Calculated properties

formula & symmetry & theory & direction-averaged linear expansion coefficient α$_{L}$(300 K) computed with the r2SCAN functional [ppm/°C] & linear thermal expansivity α averaged from 300 K to 1000 K using the r2SCAN meta-GGA [ppm/°C] & mode-averaged Grüneisen parameter at 300 K calculated with the r²SCAN functional & isochoric temperature derivative of pressure at 300 K from r2SCAN [MPa/K] & experiment \\
\hline
Al$_{2}$Cr$_{3}$V$_{3}$ & Ia$\bar{3}$d & r2SCAN, quasi-harmonic to first order & 10.7 & 11.6 & 1.15 & 3.17 & - \\
Ti2Cu2B3 & Cmcm & r2SCAN, quasi-harmonic to first order & 8.1 & 9.7 & 1.61 & 4.83 & - \\
Be$_{15}$LiPd$_{2}$ & P$\bar{6}$m2 & r2SCAN, quasi-harmonic to first order & 11.4 & 14.5 & 1.32 & 4.13 & - \\
dmitryivanovite (Al$_{2}$CaO$_{4}$) & - & r2SCAN, quasi-harmonic to first order & 8.7 & 10.3 & 0.96 & 2.19 & linear thermal expansion coefficient = 6.5 10⁻⁶/K (273 to 1073 K) \\
BBeGaO$_{4}$ & R3 & r2SCAN, quasi-harmonic to first order & 2.5 & 4.8 & 0.55 & 1.46 & - \\
Al$_{2}$Hf$_{3}$Nb$_{2}$Zr & Pm & r2SCAN, quasi-harmonic to first order & 7.9 & 8.4 & 1.41 & 2.89 & - \\
Fe$_{5}$Zr & F$\bar{4}$3m & r2SCAN, quasi-harmonic to first order & 8.4 & 8.9 & 1.41 & 3.98 & - \\
tetragonal C$_{2}$La & I4/mmm & r2SCAN, quasi-harmonic to first order & 9.7 & 10.7 & 1.39 & 2.65 & - \\
B$_{2}$BeO$_{4}$ & Cc & r2SCAN, quasi-harmonic to first order & 3.0 & 5.7 & 0.81 & 2.15 & - \\
RhTaO4 & I41md & r2SCAN, quasi-harmonic to first order & 3.2 & 4.4 & 0.87 & 2.36 & - \\
sillimanite (Al$_{2}$O$_{5}$Si) & - & r2SCAN, quasi-harmonic to first order & 3.0 & 4.6 & 0.59 & 1.46 & linear thermal expansion coefficient = 6.59 10⁻⁶/K (sillimanite), Grüneisen parameter = 0.771 (sillimanite, 298 K) \\